r²SCAN predicts that the (001) bismuth pyrotitanate surface (P2$_{1}$, no. 4) has a surface energy per unit area of 0.54 J/m².

r2SCAN+rVV10 predicts that the (11-20) surface of ZnGe2Se (R3m) has a surface energy per unit area of 0.92 J/m².

r²SCAN gives the (0001) Nb$_{2}$BSe surface (P6$_{3}$/mmc, no. 194) a surface energy per unit area of 1.17 J/m².

r²SCAN predicts that the (221) ditantalum nitride surface (P4$_{2}$/mnm, no. 136) has a surface energy per unit area of 2.70 J/m².